## CrSnInF6 [P3], ultrathin sheet, 1 layer
rev-vdW-DF2 results
remark: doubtful
electron affinity χ: 5.3 eV

## Al3Fe2Mn (101) surface [P4/mmm], 8.1 Å film
PET-OMat-S (machine-learned potential) results
γ_surf: 2.1 J m⁻²

## GaFeLa2C [P4/mmm]
rMS-RPBEl results
remark: doubtful
average volume per atom: 21 Å³ per atom

## sodium hexachloropalladate (Na2PdCl6) [R-3], ultrathin sheet, 4 layers
rVV10 results
ionization potential (IP): 7.8 eV

## titanium monoxide (TiO) [P-62m], Lu replacing Ti (3-fold site), 1 in 18
SOGGA results
remark: doubtful: it includes the strain energy of another functional's geometry
substitution energy E_sub: 0.3 eV

## SnTiZr2O8 [Pmma]
r²SCAN+rVV10 results
remark: doubtful: it includes the strain energy of another functional's geometry
mixing energy relative to ZrTiO4 and ZrSnO4 in the Pmma structure: -1.288 meV per atom

## In2SSe2 [C2/m], ultrathin sheet, 2 layers
r²SCAN+rVV10 results
hole eff. mass (directional harmonic avg.): 0.332 m_0

## CsO2Cl [Cmcm], (100) surface, 9.7 Å film
HSE06 results
electron affinity χ: 1.6 eV

## SrRa2Po3 [P-3m1]
PET-MAD-S 1.6 (machine-learned potential) results
average volume per atom: 46 Å³ per atom

## CuAgCs2O4 [Amm2]
PBEsol results
E_f: -0.9 eV/atom

## NiMgO3 (0001) surface [R-3], 4.5 Å film
TASK results
ionization potential (IP): 4.0 eV

## YNi2In [P63/mmc], (10-10) surface, 3.8 Å film
r²SCAN results
mean distance to the closest neighbouring atom: 2.442 Å
film thickness measured between the outermost atomic centers: 2.675 Å
smallest interatomic separation: 2.374 Å

## Al5As3Se3 [Pm], neutral missing Se atom (2-fold site), 33-atom cell
vdW-DF results
calculated largest Eg near the Fermi energy: 1.402 eV
calculated ε(lowest unoccupied) − ε(highest occupied): 1.402 eV

## Ni3Ge2 (10-11) surface [R-3m], 8.3 Å film
PBEsol results
density of states N(E) averaged over approximately EF ± 0.2 eV: 0.657 states/eV per atom

## V2Se [P4/nmm], I replacing Se, 1 in 8
TM results
density of states N(E) averaged over approximately EF ± 0.4 eV: 0.813 states/eV per atom

## Au2SnF8 [P-1]
r²SCAN+D3(BJ)-ATM results
average volume per atom: 15 Å³ per atom

## Co2CaSiGe [I4mm], Zn replacing Si, 1 in 5
r²SCAN results
density of states N(E) averaged over approximately EF ± 0.4 eV: 0.475 states/eV per atom

## Ba3SiO5 [I4/mcm], Ru substituting for Si, 1 in 4
GW (G₀W₀@r²SCAN) results
calculated largest Eg near the Fermi energy: 1.993 eV
calculated ε(lowest unoccupied) − ε(highest occupied): 1.993 eV

## Co2FeB (010) surface [Pnma], 16.3 Å film
HISS results
remark: doubtful: the cells may be in different spin or electronic states, so their differences needn't come from the stated change
net spin moment: 1.5 μB per atom

## GaIn6ScN8 [Pm], neutral missing In atom (site 5 of 6), 32-atom cell, from the pure elements
LDA results
remark: doubtful: it includes the strain energy of another functional's geometry
energy of formation: 6.9 eV

## Sn2SrRb2Se4 (010) surface [C2/m], 8.4 Å film
LDA results
calculated smallest direct gap: 1.156 eV

## Cu4Ag [I4/mmm]
r²SCAN results
average volume per atom: 13 Å³ per atom

## SiGe [P-4m2], As substituting for Ge (next to 4 Si), 1 in 32
HSE06 results
calculated largest Eg near the Fermi energy: 0.801 eV
calculated ε(lowest unoccupied) − ε(highest occupied): 0.000 eV
measured: Si0.5Ge0.5 (alloy, amorphous): optical gap = 1.45 eV (film, hydrogenated a-Si,Ge:H, about 50 at.% Ge, glow discharge, Tauc plot)

## NbTi4Ge3 (100) surface [I4/mcm], 10.0 Å film
PBEsol results
calculated E_gap: 0.0 eV

## InLa3O [R-3m]
PBEsol results
density of states N(E) averaged over approximately EF ± 0.4 eV: 0.708 states/eV per atom

## YPo [Fm-3m], neutral Y-on-Po antisite, 32-atom cell
vdW-DF2 results
density of states N(E) averaged over approximately EF ± 0.4 eV: 0.801 states/eV per atom

## CoMoVTi [F-43m]
MACE-MPA-0 (machine-learned potential) results
remark: without LO-TO splitting
top zone-centre optical mode: 215 cm⁻¹

## YPt2Pd3 [R-3m], (0001) surface, 14.0 Å film
HSE06 results
calculated E_gap: 0.0 eV

## NbLa3O7 [Pnma], Eu replacing La (6-fold site), 1 in 12
PBEsol results
calculated largest Eg near the Fermi energy: 2.131 eV
calculated ε(lowest unoccupied) − ε(highest occupied): 0.213 eV
measured: undoped NbLa3O7 (phase not stated): band gap = 3.9 eV (powder)

## Mg2Pd2Ga3, (001) film, about 12 Å thick (on the ordered crystal's own axes), with Al for the outermost Ga
HSE06 results
density of states N(E) averaged over approximately EF ± 0.2 eV: 0.275 states/eV per atom

## ReTa2S5Se [Cm]
optB88-vdW results
density of states N(E) averaged over approximately EF ± 0.4 eV: 0.409 states/eV per atom

## Pd3PtFe12 [Im-3m], Cu replacing Pd, 1 in 6
r²SCAN results
density of states N(E) averaged over approximately EF ± 0.4 eV: 0.842 states/eV per atom
spin polarization around the Fermi energy: -70.19 %
total spin magnetic moment of the cell: 71.52 μB
maximum local spin moment: 2.971 μB